First-principles data

Task: estimate the mBEEF result for the neutral sulfur vacancy (site 1 of 3) in RbTlS5 (space group Cm) (28-atom cell, μ_i = μ_i(pure element)) (remark: doubtful: it includes the strain energy of another functional's geometry).
Answer: ΔE_f 0.23 eV

Task: estimate the LDA result for the neutral nickel vacancy (10-fold site) in Ni3Si4 (space group P-1) (in the nickel-rich limit, using a cell of 35 atoms) (remark: doubtful: it includes the strain energy of another functional's geometry).
Answer: ΔE_f 2.02 eV

Q: What does r2SCAN give for a neutral As-on-Zr antisite in half-Heusler ZrIrAs (space group F-43m) (48-atom cell, from the pure elements)?
A: The ΔE_f is 2.90 eV.

Task: estimate the PBEsol result for the neutral indium vacancy in BaMg2AgIn (space group I4mm) (45-atom cell, μ_i = μ_i(pure element)).
Answer: ΔE_f 0.91 eV

Task: estimate the PBEsol result for the neutral palladium vacancy (site 1 of 2) in Pd6CuGa (space group P4/mmm) (32-atom cell, μ_i = μ_i(pure element)).
Answer: ΔE_f 1.25 eV

Q: What does optB88-vdW give for the neutral zinc vacancy (site 2 of 3) in MgZn6O7 (space group Imm2) (28-atom cell, μ_i = μ_i(pure element)) (remark: doubtful: it includes the strain energy of another functional's geometry)?
A: The ΔE_f is 6.30 eV.

Task: estimate the rev-vdW-DF2 result for a neutral tungsten-on-molybdenum antisite defect (site 1 of 2) in W2Mo2Se3Te5 (space group P3m1) (36-atom cell, μ_i = μ_i(pure element)).
Answer: ΔE_f 0.50 eV

Task: estimate the PBEsol result for neutral interstitial tantalum in TaNb4VC3 (space group P3m1) (36-atom cell, μ_i = μ_i(pure element)) (remark: doubtful: a label or description may not fit the structure that was computed).
Answer: ΔE_f 7.32 eV